We ran r2SCAN on the H-doped Σ7 (321)[-111] symmetric tilt grain boundary of fcc Cu (interstitial site, solute coverage 4.18 atoms/nm²) and found that its minimum H–Cu separation is 1.69 Å, its Q_Bader of solute H is -0.28 e and its additional expansion perpendicular to the boundary plane vs. the clean boundary is 0.06 Å.